Computed values

Task: estimate the r2SCAN result for interstitial B in ScNbP in Pnma.
Answer: B–host binding energy for a single guest atom -0.98 eV, relaxation volume of one B interstitial 8.8 Å3 and net cell magnetic moment change ΔM for one added B atom 0.00 Bohr magnetons

Q: What does r2SCAN+rVV10 give for a boron interstitial (B$_{\mathrm{i}}$) in TaTe$_{4}$ (tantalum tetratelluride) in P4/ncc?
A: The B–host binding energy for a single guest atom is -1.87 eV, the relaxation volume of one B interstitial is 19.1 Å3 and the net cell magnetic moment change ΔM for one added B atom is 0.00 Bohr magnetons.

Task: estimate the r2SCAN result for a boron interstitial (B$_{\mathrm{i}}$) in Gd2 O6 W1 in P2$_{1}$2$_{1}$2$_{1}$.
Answer: B–host binding energy for a single guest atom -1.45 eV, relaxation volume of one B interstitial 12.3 Å3 and net cell magnetic moment change ΔM for one added B atom 1 Bohr magnetons

Task: estimate the r2SCAN result for a boron interstitial (B$_{\mathrm{i}}$) in Ge7 Nb10 in P$\bar{3}$1m (remark: with one Ge atom pushed out of its site, with the framework broken).
Answer: B–host binding energy for a single guest atom 0.99 eV

Task: estimate the r2SCAN result for interstitial B in Ta2Ge in Pnma.
Answer: B–host binding energy for a single guest atom -1.43 eV, relaxation volume of one B interstitial 8.8 Å3 and net cell magnetic moment change ΔM for one added B atom 0.00 Bohr magnetons

Q: What does r2SCAN give for interstitial B in Ni5B2 in C2/c?
A: The B–host binding energy for a single guest atom is -0.13 eV, the relaxation volume of one B interstitial is 6.4 Å3 and the net cell magnetic moment change ΔM for one added B atom is 0.00 Bohr magnetons.

Q: What does r2SCAN give for interstitial B in MoZn7 in Fm-3m (remark: sensitive to the k-mesh)?
A: The B–host binding energy for a single guest atom is -1.09 eV.

Task: estimate the r2SCAN result for a boron interstitial (B$_{\mathrm{i}}$) in MAX-phase Zr$_{2}$InN.
Answer: B–host binding energy for a single guest atom -1.78 eV, relaxation volume of one B interstitial 5.0 Å3 and net cell magnetic moment change ΔM for one added B atom 0.00 Bohr magnetons

Q: What does r2SCAN give for a boron interstitial (B$_{\mathrm{i}}$) in Ba1 Ge1 Ni1 in Pnma (remark: with the framework broken)?
A: The B–host binding energy for a single guest atom is -0.93 eV.

Task: estimate the r2SCAN+rVV10 result for interstitial B in Sc3SbTe3 in I4132.
Answer: B–host binding energy for a single guest atom -2.54 eV, relaxation volume of one B interstitial 7.4 Å3 and net cell magnetic moment change ΔM for one added B atom 0.00 Bohr magnetons

Q: What does r2SCAN give for a boron interstitial (B$_{\mathrm{i}}$) in C2 Ga1 Ta4 in Cmcm?
A: The B–host binding energy for a single guest atom is -1.94 eV, the relaxation volume of one B interstitial is 8.4 Å3 and the net cell magnetic moment change ΔM for one added B atom is 0.00 Bohr magnetons.

Task: estimate the r2SCAN result for interstitial B in HfTi3N2 in Amm2.
Answer: B–host binding energy for a single guest atom -0.08 eV, relaxation volume of one B interstitial 5.5 Å3 and net cell magnetic moment change ΔM for one added B atom 0.00 Bohr magnetons

Task: estimate the r2SCAN result for a boron interstitial (B$_{\mathrm{i}}$) in Eu1 In5 Ni1 in P4/mmm.
Answer: B–host binding energy for a single guest atom -1.73 eV, relaxation volume of one B interstitial 8.4 Å3 and net cell magnetic moment change ΔM for one added B atom 0.00 Bohr magnetons

Q: What does r2SCAN give for interstitial B in Cu3Ag in P4/nmm?
A: The B–host binding energy for a single guest atom is -1.29 eV, the relaxation volume of one B interstitial is 10.1 Å3 and the net cell magnetic moment change ΔM for one added B atom is 0.00 Bohr magnetons.

Task: estimate the r2SCAN result for a boron interstitial (B$_{\mathrm{i}}$) in Hf3 N1 Zn3 in Fd$\bar{3}$m.
Answer: B–host binding energy for a single guest atom 0.64 eV, relaxation volume of one B interstitial 7.5 Å3 and net cell magnetic moment change ΔM for one added B atom 0.00 Bohr magnetons

Task: estimate the LDA result for a boron interstitial (B$_{\mathrm{i}}$) in C4 Nb5 Zr1 in C2/m.
Answer: B–host binding energy for a single guest atom 1.63 eV, relaxation volume of one B interstitial 4.9 Å3 and net cell magnetic moment change ΔM for one added B atom 0.00 Bohr magnetons

Q: What does r2SCAN give for a boron interstitial (B$_{\mathrm{i}}$) in Co7 W1 in P$\bar{6}$m2?
A: The B–host binding energy for a single guest atom is -0.61 eV, the relaxation volume of one B interstitial is 8.0 Å3 and the net cell magnetic moment change ΔM for one added B atom is -0.58 Bohr magnetons.

Task: estimate the r2SCAN result for a boron interstitial (B$_{\mathrm{i}}$) in Ti$_{2}$SiC MAX phase.
Answer: B–host binding energy for a single guest atom -0.22 eV, relaxation volume of one B interstitial 1.2 Å3 and net cell magnetic moment change ΔM for one added B atom 0.00 Bohr magnetons

Task: estimate the r2SCAN+rVV10 result for a boron interstitial (B$_{\mathrm{i}}$) in In2 Sc3 Te6 in C2/m.
Answer: B–host binding energy for a single guest atom -2.28 eV, relaxation volume of one B interstitial 41.4 Å3 and net cell magnetic moment change ΔM for one added B atom 0.00 Bohr magnetons

Q: What does r2SCAN give for a boron interstitial (B$_{\mathrm{i}}$) in Hf4 N4 Ta1 in I4/m?
A: The B–host binding energy for a single guest atom is 1.42 eV, the relaxation volume of one B interstitial is 5.2 Å3 and the net cell magnetic moment change ΔM for one added B atom is 0.00 Bohr magnetons.

Q: What does r2SCAN give for a boron interstitial (B$_{\mathrm{i}}$) in ordered Hf$_{0.25}$Ti$_{0.75}$N in Pm$\bar{3}$m?
A: The B–host binding energy for a single guest atom is -4.80 eV, the relaxation volume of one B interstitial is 9.8 Å3 and the net cell magnetic moment change ΔM for one added B atom is 0.00 Bohr magnetons.

Q: What does r2SCAN give for a boron interstitial (B$_{\mathrm{i}}$) in Ir1 Pt2 in P$\bar{3}$m1?
A: The B–host binding energy for a single guest atom is 0.06 eV, the relaxation volume of one B interstitial is 9.2 Å3 and the net cell magnetic moment change ΔM for one added B atom is 0.00 Bohr magnetons.

Q: What does r2SCAN give for a boron interstitial (B$_{\mathrm{i}}$) in Co8 Ga1 in I4/mmm?
A: The B–host binding energy for a single guest atom is -1.09 eV, the relaxation volume of one B interstitial is 6.9 Å3 and the net cell magnetic moment change ΔM for one added B atom is -1.35 Bohr magnetons.

Task: estimate the r2SCAN result for a boron interstitial (B$_{\mathrm{i}}$) in As1 Nb1 Te1 in Immm.
Answer: B–host binding energy for a single guest atom -2.49 eV, relaxation volume of one B interstitial 18.2 Å3 and net cell magnetic moment change ΔM for one added B atom 0.00 Bohr magnetons

Q: What does r2SCAN give for a boron interstitial (B$_{\mathrm{i}}$) in CoCN$_{2}$ (cobalt cyanamide) in P6$_{3}$/mmc (remark: with the framework broken)?
A: The B–host binding energy for a single guest atom is -1.62 eV.

Q: What does r2SCAN give for interstitial B in Ta6S in P-1?
A: The B–host binding energy for a single guest atom is 1.26 eV, the relaxation volume of one B interstitial is 6.2 Å3 and the net cell magnetic moment change ΔM for one added B atom is 0.00 Bohr magnetons.

Q: What does r2SCAN give for a boron interstitial (B$_{\mathrm{i}}$) in Hf1 N5 Sc4 in Immm?
A: The B–host binding energy for a single guest atom is -4.81 eV, the relaxation volume of one B interstitial is 7.8 Å3 and the net cell magnetic moment change ΔM for one added B atom is 0.00 Bohr magnetons.